{"compound": "Ag12Ga3Sn", "space_group": "P4/mmm, tetragonal", "system": "neutral Ag vacancy (V_Ag) (site 2 of 5), 32-atom cell, chemical potentials of the pure elements", "method": "HSE06 hybrid DFT", "remark": "doubtful: it includes the strain energy of another functional's geometry", "formation energy [eV]": 0.58}
{"compound": "HfPt4Se9Te", "space_group": "P3m1", "system": "neutral Te-on-Se antisite (site 4 of 9), 45-atom cell, from the pure elements", "method": "rev-vdW-DF2", "remark": "doubtful: it includes the strain energy of another functional's geometry", "formation energy [eV]": 0.14}
{"compound": "GaAlAsSb", "space_group": "P-4m2, tetragonal", "system": "neutral Cu at an interstitial site (Cu_i), 32-atom cell, chemical potentials of the pure elements", "method": "r2SCAN meta-GGA", "formation energy [eV]": 1.79}
{"compound": "TiPt4S10", "space_group": "P-3m1", "system": "neutral Pt vacancy (site 1 of 2), 45-atom cell, from the pure elements", "method": "rVV10", "formation energy [eV]": 4.30}
{"compound": "Sc2ZrGaN", "space_group": "P4/mmm", "system": "neutral Zr interstitial, 30-atom cell, from the pure elements", "method": "r2SCAN meta-GGA", "formation energy [eV]": 4.28}
{"compound": "ZnInNO", "space_group": "Pmc21, orthorhombic", "system": "neutral In vacancy (V_In), 32-atom cell, chemical potentials of the pure elements", "method": "MACE-MPA-0 (machine-learned potential)", "formation energy [eV]": 4.53}
{"compound": "MnCl2Br2", "space_group": "P-1, triclinic", "system": "neutral Cl vacancy (V_Cl), 30-atom cell, chemical potentials of the pure elements", "method": "r2SCAN+rVV10", "remark": "doubtful: it includes the strain energy of another functional's geometry", "formation energy [eV]": 1.26}
{"compound": "Mg2Pb2Se3Te", "space_group": "P1, triclinic", "system": "neutral interstitial Se (Se_i), 32-atom cell, chemical potentials of the pure elements", "method": "r2SCAN meta-GGA", "formation energy [eV]": 0.04}
{"compound": "Al2Ge2O7", "space_group": "P21/m, monoclinic", "system": "neutral Ge vacancy (V_Ge) (site 1 of 2), 44-atom cell, chemical potentials of the pure elements", "method": "GGA-PBEsol", "formation energy [eV]": 8.62}
{"compound": "Hf3Pt2S3Se7", "space_group": "P3m1, trigonal", "system": "neutral Hf vacancy (V_Hf) (site 1 of 3), 45-atom cell, chemical potentials of the pure elements", "method": "rev-vdW-DF2", "formation energy [eV]": 6.57}
{"compound": "MgCdZn6O8", "space_group": "P3m1, trigonal", "system": "neutral Cd-on-Zn antisite (Cd_Zn) (site 2 of 2), 32-atom cell, chemical potentials of the pure elements", "method": "r2SCAN+D3(BJ)", "formation energy [eV]": 1.26}
{"compound": "La2Cu6P3", "space_group": "P31m", "system": "neutral Cu vacancy (10-fold site), 33-atom cell, from the pure elements", "method": "PET-MAD-S 1.6 (machine-learned potential)", "formation energy [eV]": 0.51}
{"compound": "Zr2Pd9Al", "space_group": "P4/mmm", "system": "neutral Al-on-Zr antisite, 24-atom cell, from the pure elements", "method": "r2SCAN meta-GGA", "formation energy [eV]": 1.18}
{"compound": "CaB2H8", "space_group": "P42/m, tetragonal", "system": "neutral Ca vacancy (V_Ca), 44-atom cell, chemical potentials of the pure elements", "method": "r2SCAN meta-GGA", "formation energy [eV]": 9.06}
{"compound": "TiPtS2Se2", "space_group": "Pm, monoclinic", "system": "neutral Pt vacancy (V_Pt), 24-atom cell, chemical potentials of the pure elements", "method": "rev-vdW-DF2", "remark": "doubtful: it includes the strain energy of another functional's geometry", "formation energy [eV]": 2.28}
{"compound": "TiIrSi", "space_group": "P31m, trigonal", "system": "neutral Si vacancy (V_Si) (next to 6 Ir and 3 Ti), 27-atom cell, chemical potentials of the pure elements", "method": "SevenNet-l3i5 (machine-learned potential)", "formation energy [eV]": 1.77}
{"compound": "ScTi5N6", "space_group": "C2/m", "system": "neutral N vacancy (site 1 of 2), 36-atom cell, from the pure elements", "method": "optPBE-vdW", "remark": "doubtful: it includes the strain energy of another functional's geometry", "formation energy [eV]": 3.02}
{"compound": "NbWIr2", "space_group": "Pmmm, orthorhombic", "system": "neutral W vacancy (V_W), 32-atom cell, chemical potentials of the pure elements", "method": "GGA-PBEsol", "formation energy [eV]": 2.99}
{"compound": "Sr2TeBr2", "space_group": "R-3m, rhombohedral", "system": "neutral Te-on-Br antisite (Te_Br), 35-atom cell, chemical potentials of the pure elements", "method": "HSE06+D3(BJ)", "remark": "doubtful: it includes the strain energy of another functional's geometry", "formation energy [eV]": 3.20}
{"compound": "Pb3SnSe3Te", "space_group": "P4mm, tetragonal", "system": "neutral Pb-on-Te antisite (Pb_Te), 32-atom cell, chemical potentials of the pure elements", "method": "r2SCAN+rVV10+SOC", "remark": "doubtful: it includes the strain energy of another functional's geometry", "formation energy [eV]": 1.53}
{"compound": "half-Heusler ZrIrAs", "space_group": "F-43m", "system": "neutral As-on-Zr antisite, 48-atom cell, from the pure elements", "method": "LAK", "remark": "doubtful: it includes the strain energy of another functional's geometry", "formation energy [eV]": 2.93}
{"compound": "Mo7Ag", "space_group": "P4/mmm", "system": "neutral Mo vacancy (site 3 of 3), 32-atom cell, Mo-rich", "method": "GGA-PBEsol", "formation energy [eV]": 2.96}
{"compound": "Mg2AgInS4", "space_group": "Cm, monoclinic", "system": "neutral S vacancy (V_S) (next to 1 Ag, 2 In and 1 Mg), 32-atom cell, chemical potentials of the pure elements", "method": "GGA-PBEsol", "formation energy [eV]": 2.44}
{"compound": "LaPd7", "space_group": "Fm-3m", "system": "neutral La vacancy, 32-atom cell, Pd-rich", "method": "r2SCAN meta-GGA", "formation energy [eV]": 1.37}